- MnFeNi6 intermetallic (P4/mmm, tetragonal), ε_biax = -2.4% in the (001) plane: PBEsol atomic volume 10.5 Å³/atom
- Nb3Au (Pm-3n), on the lattice of Nb3Rh: TPSS D(E) averaged from about 0.2 eV below to about 0.2 eV above E_F 1.378 states/eV per atom
- 6H-SiC (P63mc, hexagonal): r2SCAN+D3(BJ) (remark: doubtful: the k-points may have missed a band edge, or a crossing of bands) average electron effective mass 0.59 m_e [expt.: electron mass 0.69 m_e (6H)]
- InGaS2 (indium gallium sulfide) (P-6m2, hexagonal): LDA atomic volume 22.8 Å³/atom
- Zn2InScO5 (zinc indium scandium oxide) (P63/mmc, hexagonal): PBEsol average electron effective mass 0.24 m_e
- H2MnFeO4 (Pmc21), -1.5% uniaxial strain along [010]: r2SCAN magnetic moment 0.12 μB/atom
- Hf4TiC5 (hafnium titanium carbide) (Immm, orthorhombic): r2SCAN unit cell dimension a 3.241 angstrom, length of lattice vector b 4.585 angstrom, c-axis lattice parameter 16.19 angstrom, crystal density 11.35 g/cm³, average nearest-neighbor distance ⟨d_NN⟩ 2.273 angstrom
- Ru4SiGe3 (R3, rhombohedral): PBEsol (remark: doubtful: the gap is so narrow that the bands may be crossed or inverted) theoretical band-gap energy 0.14 eV
- TaNb3Se8 (P2/m): PBE D(E) averaged from about 0.4 eV below to about 0.4 eV above E_F 0.644 states/eV per atom
- Sn4SOSeTe (Pm, monoclinic): rev-vdW-DF2 (remark: doubtful: the gap is so narrow that the bands may be inverted) average electron effective mass 0.26 m_e
- cubic RuSe2: LDA Poisson's ratio from the Hill-averaged bulk and shear moduli 0.243, longitudinal acoustic velocity (polycrystalline average) 6.110 km/s, polycrystalline shear wave velocity 3.561 km/s, Debye temperature derived from elastic moduli 453.6 K
- NiAl2 (P-3m1): PBE D(E) averaged from about 0.2 eV below to about 0.2 eV above E_F 0.405 states/eV per atom